Simulation summary

When SrBeF4 (space group P21/c) is calculated with DD-r²SCANH with spin-orbit coupling, the difference between the lowest direct and fundamental band gaps (E<sub>dir</sub> − E<sub>g</sub>) in DD-r2SCANH is 0.00 eV.
We ran DD-r²SCANH with spin-orbit coupling on Cs2CaSnO4 (space group P21/m) and found that its difference between the lowest direct and fundamental band gaps (E<sub>dir</sub> − E<sub>g</sub>) in DD-r2SCANH is 0.04 eV.